Simulation summary

| formula | space group | functional | result |
|---|---|---|---|
| Be2Zn4S5Se | P3m1 | MACE-MPA-0 (machine-learned potential) | single-crystal elastic constant C44 29.73 GPa; Poisson's ratio (Voigt–Reuss–Hill average) 0.293; isotropic aggregate VP 5.625 km/s; isotropic aggregate VS 3.044 km/s; θD from the mean sound velocity 379.9 K |
| Ag2HgSnTe4 | I-42m | PET-OMAD-S (machine-learned potential) | single-crystal elastic constant C44 17.33 GPa; Poisson's ratio (Voigt–Reuss–Hill average) 0.367; isotropic aggregate VP 2.948 km/s; isotropic aggregate VS 1.349 km/s; θD from the mean sound velocity 141.1 K |
| ZrMoN | P31m | PET-OMat-S (machine-learned potential) | single-crystal elastic constant C44 102.4 GPa; Poisson's ratio (Voigt–Reuss–Hill average) 0.294; isotropic aggregate VP 6.666 km/s; isotropic aggregate VS 3.599 km/s; θD from the mean sound velocity 497.0 K |
| Ge4Sn2SeTe5 | P3m1 | MACE-MPA-0 (machine-learned potential) | single-crystal elastic constant C44 12.09 GPa; Poisson's ratio (Voigt–Reuss–Hill average) 0.304; isotropic aggregate VP 2.785 km/s; isotropic aggregate VS 1.478 km/s; θD from the mean sound velocity 159.5 K |
| Ag4TiTe4 | I-42m | PET-OMAD-S+D3(BJ) (machine-learned potential) | single-crystal elastic constant C44 6.15 GPa; Poisson's ratio (Voigt–Reuss–Hill average) 0.421; isotropic aggregate VP 3.162 km/s; isotropic aggregate VS 1.168 km/s; θD from the mean sound velocity 131.6 K |
| CsLi2LaI6 | R3 | DFT (PBEsol) | single-crystal elastic constant C44 3.73 GPa; highest Gamma-point phonon wavenumber of the calculated cell 218.1 cm⁻¹; Poisson's ratio (Voigt–Reuss–Hill average) 0.331; isotropic aggregate VP 2.064 km/s; isotropic aggregate VS 1.038 km/s; θD from the mean sound velocity 102.7 K |
| In3Al2As3Sb2 | R3m | DFT (PBEsol) | single-crystal elastic constant C44 23.38 GPa; Poisson's ratio (Voigt–Reuss–Hill average) 0.293; HV (empirical estimate) 3.913 GPa; isotropic aggregate VP 4.188 km/s; isotropic aggregate VS 2.266 km/s; θD from the mean sound velocity 246.4 K |
| Ca2BiCl | R-3m | PET-MAD-S 1.6 (machine-learned potential) | single-crystal elastic constant C44 17.80 GPa; Poisson's ratio (Voigt–Reuss–Hill average) 0.281; isotropic aggregate VP 3.316 km/s; isotropic aggregate VS 1.829 km/s; θD from the mean sound velocity 193.3 K |
| Ag5Cu4 | I4/mmm | MACE-MPA-0 (machine-learned potential) | single-crystal elastic constant C44 57.62 GPa; Poisson's ratio (Voigt–Reuss–Hill average) 0.380; isotropic aggregate VP 3.742 km/s; isotropic aggregate VS 1.647 km/s; θD from the mean sound velocity 222.2 K |
| In2Ga5P3As4 | R3m | PET-OMat-S (machine-learned potential) | single-crystal elastic constant C44 32.31 GPa; Poisson's ratio (Voigt–Reuss–Hill average) 0.251; HV (empirical estimate) 5.453 GPa; isotropic aggregate VP 4.771 km/s; isotropic aggregate VS 2.751 km/s; θD from the mean sound velocity 314.7 K |
| InGa5As5Sb | P3m1 | DFT (PBEsol) | single-crystal elastic constant C44 28.78 GPa; Poisson's ratio (Voigt–Reuss–Hill average) 0.266; HV (empirical estimate) 5.192 GPa; isotropic aggregate VP 4.462 km/s; isotropic aggregate VS 2.521 km/s; θD from the mean sound velocity 287.2 K |
| AgCo7 | P4/mmm | EAM (force field) | single-crystal elastic constant C44 92.78 GPa; Poisson's ratio (Voigt–Reuss–Hill average) 0.364; isotropic aggregate VP 5.049 km/s; isotropic aggregate VS 2.333 km/s; θD from the mean sound velocity 341.9 K |
| Co2IrZn | P4/mmm | SevenNet-0 (machine-learned potential) | single-crystal elastic constant C44 72.06 GPa; Poisson's ratio (Voigt–Reuss–Hill average) 0.402; isotropic aggregate VP 4.079 km/s; isotropic aggregate VS 1.653 km/s; θD from the mean sound velocity 240.7 K |
| Ti6Mn4CoPd | I4/mmm | PET-OMat-S (machine-learned potential) | single-crystal elastic constant C44 45.32 GPa; Poisson's ratio (Voigt–Reuss–Hill average) 0.342; isotropic aggregate VP 6.035 km/s; isotropic aggregate VS 2.959 km/s; θD from the mean sound velocity 414.3 K |
| SrCo2GeP | I4mm | MACE-MPA-0 (machine-learned potential) | single-crystal elastic constant C44 41.10 GPa; Poisson's ratio (Voigt–Reuss–Hill average) 0.273; isotropic aggregate VP 4.541 km/s; isotropic aggregate VS 2.538 km/s; θD from the mean sound velocity 323.9 K |
| In5Al3As4Sb4 | R3m | PET-OMat-S (machine-learned potential) | single-crystal elastic constant C44 21.12 GPa; Poisson's ratio (Voigt–Reuss–Hill average) 0.281; HV (empirical estimate) 3.561 GPa; isotropic aggregate VP 3.978 km/s; isotropic aggregate VS 2.196 km/s; θD from the mean sound velocity 232.9 K |